Relaxed structures from a DFT study of interstitial H at the In core of the Lomer edge dislocation in InP (F-43m)

They can include metastable forms and reference structures, such as a clean host or a free molecule. Learned potentials proposed many of the starting structures, and made any amorphous part.

The defect in the dipole's cell (HIn280P280, charge +2, net moment 1 μB), relaxed in r2SCAN:
561
Lattice="20.6708 -20.9767 -2.0937 20.6722 20.9767 2.0832 0 0 16.707" pbc="T T T"
In 20.652 -18.767 -0.006
P 18.696 -17.203 -0.005
P 22.782 -17.24 -0.006
In 21.25 -12.769 -0.005
In 25.379 -12.793 -0.006
In 17.205 -12.65 -0.004
In 13.128 -12.449 -0.003
P 23.334 -11.256 -0.006
P 27.533 -11.332 -0.007
P 19.273 -11.195 -0.005
P 11.019 -11.095 -0.003
P 15.23 -11.102 -0.004
In 8.945 -6.919 -0.002
In 13.096 -6.925 -0.004
In 17.197 -6.839 -0.007
In 21.218 -6.753 -0.007
In 25.367 -6.737 -0.008
In 29.588 -6.651 -0.008
In 33.803 -6.651 -0.009
P 11.023 -5.544 -0.005
P 6.934 -5.427 -0.001
P 15.115 -5.441 -0.008
P 19.142 -5.245 -0.01
P 23.248 -5.231 -0.008
P 27.423 -5.178 -0.008
P 35.968 -5.177 -0.009
P 31.696 -5.061 -0.008
In 9.647 -1.197 0.013
In 12.395 -1.238 0.014
In 5.678 -0.854 -0.009
In 16.447 -0.936 -0.048
In 1.534 -0.774 -0.003
In 20.539 -0.788 -0.01
In 24.721 -0.744 -0.008
In 28.984 -0.65 -0.008
In 38.682 -0.739 -0.011
In 34.412 -0.648 -0.009
P 20.206 -20.211 2.086
In 23.093 -15.776 2.085
In 18.987 -15.743 2.084
P 25.244 -14.291 2.091
P 21.089 -14.239 2.086
P 17.108 -14.077 2.086
In 19.294 -9.754 2.085
In 23.363 -9.759 2.084
In 27.543 -9.785 2.084
In 11.02 -9.695 2.085
In 15.222 -9.702 2.082
P 8.917 -8.329 2.08
P 13.125 -8.332 2.079
P 17.269 -8.251 2.085
P 25.448 -8.252 2.083
P 21.315 -8.222 2.084
P 29.621 -8.204 2.082
In 11.023 -4.14 2.079
In 7.054 -4.006 2.083
In 15.006 -4.034 2.082
In 18.945 -3.795 2.082
In 23.047 -3.751 2.082
In 27.281 -3.667 2.081
In 36.117 -3.665 2.079
In 31.699 -3.511 2.08
P 9.081 -2.58 2.08
P 12.988 -2.601 2.079
P 5.238 -2.282 2.085
P 16.833 -2.317 2.082
P 20.913 -2.236 2.083
P 25.069 -2.212 2.082
P 38.329 -2.209 2.079
P 29.376 -2.117 2.081
P 34.019 -2.116 2.08
In 14.407 1.655 2.079
In 8.204 2.03 2.081
In 4.095 2.183 2.086
In 18.035 2.163 2.082
In 22.09 2.204 2.082
In 26.135 2.248 2.082
In 37.263 2.249 2.079
H 11.476 2.498 2.085
In 29.925 2.761 2.081
In 33.467 2.76 2.08
P 10.459 3.497 2.084
P 6.276 3.672 2.087
P 15.82 3.692 2.085
P 19.968 3.752 2.084
P 24.031 3.779 2.083
P 27.824 4.079 2.081
P 35.568 4.077 2.08
P 31.696 4.477 2.081
In 8.921 8.046 2.085
In 13.091 8.022 2.084
In 17.319 8.183 2.086
In 21.459 8.211 2.084
In 25.506 8.33 2.082
In 29.582 8.529 2.081
P 11.016 9.611 2.085
P 15.156 9.627 2.085
P 19.369 9.716 2.085
P 23.437 9.784 2.083
P 27.481 9.877 2.082
In 17.352 14.239 2.084
In 21.507 14.235 2.083
In 25.525 14.15 2.082
P 19.471 15.749 2.083
P 23.583 15.747 2.082
P 11.023 -5.569 4.149
In 9.65 -1.174 4.122
In 12.394 -1.215 4.118
In 20.689 -18.764 4.171
P 22.846 -17.255 4.172
P 18.72 -17.208 4.173
In 21.251 -12.768 4.175
In 25.38 -12.789 4.18
In 17.203 -12.647 4.174
In 13.129 -12.448 4.174
P 23.334 -11.254 4.175
P 27.532 -11.326 4.179
P 19.273 -11.196 4.175
P 11.02 -11.094 4.174
P 15.228 -11.097 4.173
In 8.938 -6.934 4.168
In 13.104 -6.939 4.168
In 17.196 -6.838 4.176
In 21.217 -6.752 4.174
In 25.367 -6.736 4.173
In 29.589 -6.65 4.171
In 33.804 -6.65 4.169
P 6.94 -5.423 4.173
P 15.111 -5.438 4.176
P 19.139 -5.242 4.177
P 23.247 -5.23 4.174
P 27.423 -5.177 4.171
P 35.969 -5.177 4.168
P 31.696 -5.061 4.169
In 5.676 -0.854 4.176
In 16.449 -0.936 4.209
In 1.535 -0.773 4.177
In 20.538 -0.787 4.175
In 24.72 -0.743 4.172
In 38.683 -0.739 4.168
In 28.984 -0.65 4.17
In 34.413 -0.648 4.169
P 7.882 0.609 4.183
P 3.715 0.734 4.18
P 18.353 0.717 4.184
P 22.524 0.764 4.176
P 26.721 0.829 4.173
P 36.675 0.828 4.169
P 30.58 1.379 4.169
P 32.811 1.379 4.169
In 6.601 5.125 4.193
In 15.399 5.12 4.214
In 19.608 5.205 4.181
In 23.723 5.236 4.173
In 27.699 5.509 4.17
In 35.684 5.508 4.169
In 31.692 5.828 4.169
P 13.112 6.436 4.168
P 8.853 6.502 4.196
P 17.441 6.673 4.177
P 21.616 6.738 4.175
P 25.602 6.901 4.172
P 29.588 7.14 4.17
P 33.794 7.139 4.169
In 11.02 11.177 4.176
In 15.164 11.183 4.174
In 19.351 11.22 4.173
In 23.421 11.229 4.172
In 27.491 11.279 4.168
P 17.261 12.719 4.173
P 25.447 12.732 4.172
P 13.093 12.771 4.174
P 21.4 12.759 4.172
In 19.685 17.234 4.172
In 23.8 17.208 4.17
P 21.818 18.751 4.171
P 14.229 0.513 4.279
In 10.936 4.909 4.262
In 11.021 -4.191 6.236
P 9.107 -2.59 6.195
P 12.947 -2.605 6.204
P 20.228 -20.208 6.261
In 23.115 -15.78 6.26
In 18.997 -15.743 6.26
P 25.275 -14.309 6.259
P 21.104 -14.247 6.26
P 17.114 -14.08 6.261
In 19.295 -9.754 6.264
In 23.363 -9.757 6.264
In 27.544 -9.783 6.267
In 11.019 -9.697 6.262
In 15.219 -9.701 6.263
P 8.92 -8.325 6.262
P 13.121 -8.329 6.262
P 17.267 -8.253 6.265
P 25.448 -8.25 6.264
P 21.313 -8.221 6.264
P 29.623 -8.204 6.26
In 7.05 -4.01 6.261
In 14.996 -4.031 6.265
In 18.938 -3.798 6.274
In 23.037 -3.746 6.262
In 27.276 -3.665 6.26
In 36.12 -3.664 6.257
In 31.699 -3.51 6.258
P 5.248 -2.276 6.271
P 16.82 -2.319 6.309
P 20.899 -2.231 6.268
P 25.061 -2.21 6.262
P 38.334 -2.209 6.257
P 29.373 -2.116 6.259
P 34.021 -2.116 6.258
In 8.485 2.016 6.252
In 13.542 2.053 6.271
In 4.19 2.185 6.26
In 17.861 2.178 6.259
In 22.03 2.213 6.26
In 26.113 2.251 6.259
In 37.276 2.251 6.255
In 29.918 2.76 6.257
In 33.469 2.76 6.257
P 11.015 3.219 6.256
P 6.447 3.613 6.27
P 15.6 3.608 6.276
P 19.868 3.721 6.262
P 23.995 3.77 6.261
P 27.812 4.075 6.258
P 35.574 4.074 6.257
P 31.693 4.474 6.257
In 13.097 8.02 6.263
In 8.916 8.053 6.285
In 17.324 8.185 6.266
In 21.461 8.212 6.264
In 25.509 8.333 6.26
In 29.583 8.529 6.258
P 11.018 9.611 6.264
P 15.16 9.628 6.261
P 19.373 9.719 6.263
P 23.439 9.784 6.261
P 27.484 9.882 6.259
In 17.354 14.24 6.262
In 21.509 14.236 6.261
In 25.527 14.152 6.26
P 19.473 15.749 6.261
P 23.587 15.75 6.26
In 20.696 -18.762 8.349
P 22.854 -17.256 8.347
P 18.724 -17.209 8.348
In 21.258 -12.772 8.348
In 25.394 -12.799 8.347
In 17.205 -12.649 8.349
In 13.128 -12.451 8.35
P 23.345 -11.264 8.346
P 27.552 -11.345 8.347
P 19.278 -11.201 8.349
P 15.229 -11.101 8.35
In 25.361 -6.73 8.348
In 29.588 -6.648 8.347
In 33.805 -6.65 8.346
P 6.943 -5.422 8.348
P 27.421 -5.175 8.348
P 35.97 -5.176 8.345
P 31.696 -5.06 8.346
In 9.529 -1.364 8.35
In 12.5 -1.369 8.348
In 20.486 -0.772 8.35
In 24.695 -0.737 8.348
In 38.695 -0.736 8.344
In 28.974 -0.647 8.347
In 34.416 -0.646 8.345
P 14.048 0.61 8.35
P 22.486 0.767 8.349
P 26.704 0.829 8.348
P 36.684 0.829 8.344
P 30.577 1.379 8.346
P 32.809 1.378 8.345
In 23.718 5.236 8.349
In 27.698 5.508 8.346
In 35.687 5.507 8.345
In 31.692 5.826 8.345
P 17.439 6.667 8.35
P 21.61 6.731 8.349
P 25.6 6.899 8.347
P 29.588 7.138 8.346
P 33.796 7.137 8.345
In 23.422 11.229 8.349
In 27.494 11.28 8.348
P 17.263 12.719 8.35
P 25.449 12.732 8.348
P 21.402 12.76 8.349
In 23.805 17.207 8.35
P 11.019 -11.096 8.351
In 8.944 -6.93 8.351
In 13.091 -6.936 8.351
In 17.189 -6.836 8.351
In 21.212 -6.749 8.354
P 11.02 -5.545 8.35
P 15.1 -5.436 8.353
P 19.132 -5.242 8.363
P 23.239 -5.226 8.351
In 1.559 -0.769 8.354
In 5.712 -0.838 8.354
In 16.323 -0.836 8.357
P 7.982 0.611 8.354
P 3.752 0.746 8.354
P 18.288 0.741 8.353
In 11.019 4.825 8.359
In 6.648 5.115 8.355
In 15.392 5.12 8.361
In 19.599 5.199 8.351
P 13.123 6.448 8.35
P 8.915 6.452 8.35
In 11.024 11.177 8.353
In 15.166 11.182 8.351
In 19.353 11.221 8.351
P 13.095 12.771 8.351
In 19.69 17.234 8.35
P 21.827 18.753 8.351
P 20.22 -20.207 10.436
In 23.114 -15.78 10.435
In 18.996 -15.744 10.436
P 25.275 -14.311 10.432
P 21.103 -14.247 10.435
P 17.113 -14.08 10.437
In 19.292 -9.755 10.435
In 23.365 -9.761 10.432
In 27.544 -9.783 10.426
In 11.017 -9.698 10.44
In 15.216 -9.701 10.437
P 8.919 -8.323 10.441
P 13.117 -8.33 10.44
P 17.264 -8.254 10.437
P 25.448 -8.252 10.431
P 21.314 -8.228 10.435
P 29.623 -8.205 10.433
In 7.043 -4.017 10.438
In 14.993 -4.022 10.436
In 18.904 -3.767 10.438
In 23.023 -3.741 10.437
In 27.269 -3.662 10.435
In 36.122 -3.663 10.433
In 31.697 -3.509 10.434
P 5.254 -2.27 10.441
P 16.783 -2.273 10.438
P 20.882 -2.222 10.437
P 25.05 -2.208 10.436
P 38.337 -2.207 10.432
P 29.368 -2.115 10.435
P 34.022 -2.115 10.433
In 13.516 2.023 10.45
In 4.204 2.189 10.446
In 17.836 2.192 10.442
In 22.019 2.214 10.438
In 26.108 2.252 10.436
In 37.279 2.251 10.432
In 29.917 2.761 10.434
In 33.468 2.76 10.434
P 11.017 3.222 10.444
P 6.461 3.611 10.436
P 15.575 3.604 10.434
P 19.859 3.719 10.437
P 23.99 3.768 10.436
P 27.811 4.074 10.434
P 35.575 4.073 10.433
P 31.693 4.474 10.434
In 8.942 8.019 10.441
In 13.099 8.022 10.44
In 17.323 8.18 10.438
In 21.459 8.208 10.437
In 25.508 8.331 10.435
In 29.583 8.527 10.434
P 11.021 9.609 10.44
P 15.163 9.629 10.438
P 19.372 9.716 10.437
P 23.437 9.782 10.436
P 27.484 9.88 10.435
In 17.355 14.24 10.439
In 21.51 14.236 10.438
In 25.527 14.152 10.434
P 19.475 15.75 10.438
P 23.589 15.75 10.438
In 11.02 -4.19 10.464
P 9.099 -2.601 10.495
P 12.943 -2.6 10.495
In 8.51 2.021 10.452
In 20.686 -18.764 12.525
P 22.841 -17.254 12.524
P 18.718 -17.208 12.525
In 21.25 -12.77 12.521
In 25.38 -12.791 12.514
In 17.202 -12.648 12.525
In 13.127 -12.449 12.526
P 23.334 -11.257 12.52
P 27.531 -11.327 12.514
P 19.273 -11.198 12.523
P 11.019 -11.095 12.528
P 15.227 -11.099 12.526
In 8.938 -6.931 12.535
In 13.097 -6.937 12.532
In 17.187 -6.835 12.523
In 21.213 -6.752 12.519
In 25.364 -6.735 12.521
In 33.803 -6.65 12.521
In 29.587 -6.65 12.521
P 6.94 -5.421 12.533
P 15.102 -5.435 12.524
P 19.134 -5.244 12.511
P 23.242 -5.229 12.521
P 27.42 -5.177 12.521
P 35.969 -5.177 12.521
P 31.695 -5.061 12.522
In 1.552 -0.767 12.531
In 5.703 -0.842 12.535
In 16.332 -0.84 12.526
In 20.493 -0.771 12.527
In 24.699 -0.737 12.524
In 38.691 -0.736 12.521
In 28.975 -0.647 12.523
In 34.415 -0.646 12.521
P 7.92 0.625 12.53
P 14.111 0.625 12.529
P 3.739 0.741 12.529
P 18.301 0.736 12.523
P 22.493 0.768 12.524
P 26.707 0.829 12.524
P 36.681 0.83 12.52
P 30.577 1.38 12.522
P 32.809 1.379 12.522
In 11.019 4.825 12.528
In 6.647 5.112 12.524
In 15.392 5.116 12.514
In 19.6 5.199 12.524
In 23.718 5.235 12.524
In 27.698 5.508 12.522
In 35.687 5.507 12.521
In 31.692 5.826 12.522
P 13.124 6.447 12.528
P 8.914 6.45 12.53
P 17.438 6.666 12.524
P 21.61 6.731 12.524
P 25.6 6.899 12.523
P 29.588 7.138 12.523
P 33.796 7.137 12.522
In 11.024 11.176 12.527
In 15.166 11.182 12.526
In 19.353 11.22 12.524
In 23.424 11.23 12.522
In 27.494 11.281 12.523
P 17.263 12.718 12.526
P 25.45 12.734 12.523
P 13.095 12.771 12.527
P 21.402 12.759 12.524
In 19.693 17.236 12.526
In 23.81 17.211 12.525
P 21.831 18.757 12.525
P 11.02 -5.561 12.556
In 9.648 -1.194 12.568
In 12.38 -1.195 12.566
P 20.205 -20.211 14.611
In 23.092 -15.776 14.61
In 18.986 -15.743 14.613
P 25.241 -14.289 14.606
P 21.088 -14.239 14.611
P 17.107 -14.078 14.613
In 19.294 -9.755 14.611
In 23.363 -9.76 14.61
In 27.542 -9.785 14.608
In 11.018 -9.695 14.617
In 15.22 -9.702 14.616
P 8.916 -8.329 14.622
P 13.123 -8.332 14.62
P 17.267 -8.253 14.61
P 25.447 -8.252 14.61
P 21.314 -8.223 14.609
P 29.62 -8.205 14.61
In 11.021 -4.127 14.625
In 7.059 -4.004 14.624
In 14.983 -4.024 14.615
In 18.942 -3.798 14.601
In 23.042 -3.749 14.61
In 27.278 -3.666 14.61
In 36.118 -3.664 14.609
In 31.698 -3.511 14.61
P 9.077 -2.567 14.636
P 12.975 -2.578 14.623
P 5.238 -2.285 14.612
P 16.828 -2.328 14.568
P 20.906 -2.234 14.606
P 25.064 -2.211 14.609
P 38.33 -2.209 14.607
P 29.374 -2.117 14.61
P 34.02 -2.116 14.609
In 8.465 2.018 14.622
In 13.561 2.055 14.599
In 4.183 2.183 14.62
In 17.868 2.176 14.613
In 22.033 2.212 14.613
In 26.114 2.251 14.612
In 37.275 2.25 14.609
In 29.918 2.761 14.611
In 33.469 2.76 14.61
P 11.016 3.209 14.618
P 6.434 3.62 14.615
P 15.613 3.615 14.605
P 19.873 3.722 14.613
P 23.997 3.771 14.612
P 27.813 4.076 14.611
P 35.573 4.075 14.61
P 31.693 4.474 14.611
In 13.098 8.019 14.615
In 8.916 8.052 14.595
In 17.324 8.184 14.608
In 21.462 8.212 14.609
In 25.51 8.333 14.61
In 29.582 8.529 14.611
P 11.018 9.609 14.615
P 15.16 9.627 14.616
P 19.373 9.718 14.612
P 23.439 9.784 14.61
P 27.484 9.882 14.611
In 17.354 14.239 14.614
In 21.509 14.235 14.612
In 25.528 14.152 14.612
P 19.474 15.749 14.613
P 23.586 15.748 14.611
P 14.224 0.508 16.594
In 10.937 4.903 16.608
P 7.886 0.603 16.694
P 3.714 0.732 16.702
P 18.354 0.715 16.69
P 22.525 0.763 16.696
P 26.721 0.829 16.699
P 36.674 0.828 16.696
P 30.58 1.379 16.699
P 32.811 1.379 16.698
In 6.598 5.129 16.689
In 15.403 5.125 16.664
In 19.61 5.205 16.693
In 23.723 5.237 16.699
In 27.699 5.509 16.699
In 35.683 5.508 16.698
In 31.691 5.827 16.699
P 13.112 6.434 16.709
P 8.854 6.5 16.683
P 17.445 6.676 16.7
P 21.617 6.739 16.699
P 25.602 6.902 16.699
P 29.588 7.14 16.699
P 33.794 7.139 16.698
In 11.02 11.177 16.701
In 15.164 11.183 16.703
In 19.351 11.219 16.702
In 23.421 11.229 16.7
In 27.491 11.279 16.702
P 17.261 12.718 16.703
P 25.447 12.731 16.7
P 13.093 12.77 16.703
P 21.4 12.758 16.701
In 19.686 17.233 16.701
In 23.8 17.207 16.7
P 21.82 18.752 16.699
